First-principles data

Compound	Symmetry	Theory	Shear modulus [GPa]	Elastic modulus (E) [GPa]
BaSrMo2O6	#123	DFT-r2SCAN	90	233